Simulation summary

Within r2SCAN meta-GGA, BiCdSr (space group P-6m2, No. 187) is found to have a net spin moment of 0.0 μB/atom.

Cr5MnO16 (space group P2/m, No. 10) was studied in r²SCAN+U, where its formation energy equals -1.6 eV per atom.